DFT results

When the reaction Si-H + H2S → Si-SH + H2 of one molecule with one Si-H bond in amorphous Si₃₆N₂₂C₂₈H₅₄ (SiCN:H, [H] = 39 at.%) (mean of representative bonds, n = 3) is calculated with r2SCAN+rVV10 (remark: this method missed its lab check on reaction energies; the glass is a bond-switching model), the net reaction energy (zero at infinitely separated molecule and glass, byproduct evolved as free gas, exothermic negative) is -0.36 eV.
We ran optB88-vdW//rev-vdW-DF2 on the dissociation step *Mo(CH₂CHCH₂)₃ → *Mo(CH₂CHCH₂)₂ + *CH₂CHCH₂ on the (110) facet of Mo (remark: this method puts whole depositions too far uphill) and found that its reaction energy at infinite separation of the adsorbed species is -1.13 eV.
We ran r2SCAN+rVV10//rev-vdW-DF2 on CNH₂* → NH₂* + C* on Al/Ni-terminated NiAl(110) (remark: not checked against measurements) and found that its reaction energy at infinite separation of the adsorbed species is -0.37 eV.
We ran optB88-vdW//r2SCAN+rVV10 on the reaction HfCp(NMe2)3 → Hf(C5H5)(NMe2)2* + NMe2* (HfCp(NMe2)3 = (cyclopentadienyl)tris(dimethylamido)hafnium) on amorphous Ta2O5 with 4.7 OH per nm² (1.27 nm² cell) (remark: not checked against measurements; one patch of a glass that a learned potential made; the slab has a lower form) and found that its final-state energy with products adsorbed, relative to reactants at infinite separation is -2.20 eV.
We ran r2SCAN+rVV10 on the reaction Ru(EtCp)2 → C14H17Ru* + H* (by C-H scission; Ru(EtCp)2 = bis(ethylcyclopentadienyl)ruthenium) at a full inhibitor layer of butanethiol (bound by BuSH → C4H9S* + ½ H2; 6.1 per nm²), less one molecule per cell, on bare Cu(111) surface (1.48 nm² supercell) (remark: not checked against measurements) and found that its final-state energy with products adsorbed, relative to reactants at infinite separation is 1.00 eV.
When the etch step *Hf + *OH + HF(g) + HF(g) → *Hf-F + HF(g) + H2O(g) (HF turning OH into H2O, with a second HF as the proton's relay) on aminated monoclinic HfO2(001), with 3.8 bridging NH2 and 3.8 bridging OH per nm² (1.06 nm² cell) is calculated with ωB97M-V//r2SCAN+rVV10 (remark: not checked against measurements; other bonds change too; the surface is metastable, as it has a lower form), the energy change of reaction, separated reactants to products after desorption is -0.29 eV, the final-state energy before desorption, relative to the separated reactants is -2.16 eV and the total desorption energy of both volatile products is 1.87 eV.
When HCl* dissociation to Cl* and H* on the Ni/Si-terminated NiSi(111) surface is calculated with RPBE//rev-vdW-DF2 (remark: not checked against measurements), the reaction energy at infinite separation of the adsorbed species is -1.82 eV.
When the reaction [C2H6N]* + HfI4 → I* + [C2H6N]HfI3 at a full inhibitor layer of bis(dimethylamino)dimethylsilane (bound by SiMe2(NMe2)2 → SiC4H12N* + C2H6N*; 1.3 per nm²) on bare W(110) surface (1.48 nm² supercell) is calculated with rev-vdW-DF2//r2SCAN+rVV10 (remark: not checked against measurements), the final-state energy with products adsorbed, relative to reactants at infinite separation is -1.31 eV and the ΔE_r for non-interacting reactants going to non-interacting products is -0.62 eV.
When dissociation of adsorbed HCN into CH* and N* on Al-terminated θ-CuAl₂(001) is calculated with rev-vdW-DF2 (remark: not checked against measurements; the surface itself rearranges), the reaction energy at infinite separation of the adsorbed species is -1.43 eV.
We ran r2SCAN+rVV10 on the reaction PH3 → PH2* + H* (with the H going to the surface's N, opening one of the surface's Si-N bonds) on amorphous Si₃N₄ surface with 4.3 NH₂ nm⁻² and 4.3 NH nm⁻² (1.16 nm² supercell) (remark: not checked against measurements; its edge-sharing tetrahedra may be unusually reactive; one patch of a glass that a learned potential made; the slab has a lower form) and found that its ΔE_rxn (separated reactants → adsorbed products, surface annealed) is -0.02 eV.
When scission of surface-bound SiCl₂CH₂CHCH₂ into surface-bound CH₂CHCH₂ and SiCl₂ on the Co/Si termination of CoSi(100) is calculated with optB88-vdW//rev-vdW-DF2 (remark: not checked against measurements), the reaction energy at infinite separation of the adsorbed species is 0.46 eV.
We ran rev-vdW-DF2 on the reaction Ru(Me-amd)(CO)2* → Ru(CO)2* + Me-amd* on Ru(10-15) (Me-amd: N,N'-dimethylacetamidinate) (remark: this method puts whole depositions too far uphill) and found that its reaction energy at infinite separation of the adsorbed species is -0.21 eV.
When CH₃CC* dissociation to CH₂CC* + H* over the hexagonal MoSi₂(101̄1) surface with Si termination is calculated with r2SCAN+rVV10//rev-vdW-DF2 (remark: not checked against measurements), the reaction energy at infinite separation of the adsorbed species is 0.69 eV.
When the reaction Al (second layer) + Si (top layer) → Al (top layer) + Si (second layer) (direct exchange between the top two layers; the two bonded atoms swap places directly, with no adatom or vacancy to help) on clean Si(001)-2×1, strained by +3.0% in its plane (2.51 nm² cell) is calculated with HSE06-D3(BJ)//r2SCAN+rVV10 (remark: not checked against measurements; a bare dimer is flat rather than buckled in some state; its electronic state is in doubt; on this stretched face a flat dimer may be lower), the net energy change on reaction, ΔE is -0.51 eV.
We ran optB88-vdW//rev-vdW-DF2 on the reaction Ti(N(CH3)2)3(Cp)* + H* → Ti(N(CH3)2)2(Cp)* + HN(CH3)2* on Si-terminated C54-TiSi2(111) (remark: this method puts whole depositions too far uphill) and found that its reaction energy at infinite separation of the adsorbed species is -0.68 eV.
When the reaction Ta(CH3)3Cl2* + H* → Ta(CH3)2Cl2* + CH4* on Al-terminated Al3Ta(110) is calculated with r2SCAN+rVV10//rev-vdW-DF2 (remark: this method puts whole depositions too far uphill; an adsorbed state has a lower form, perhaps behind a barrier), the reaction energy at infinite separation of the adsorbed species is -2.46 eV.